DFT results

With RPA@PBEsol, we obtain for V4Co3Os in Im-3m, #229 (remark: doubtful: it includes the strain energy of another functional's geometry) an energy of mixing from VCo and VOs in the Pm-3m structure of -24.34 meV/atom.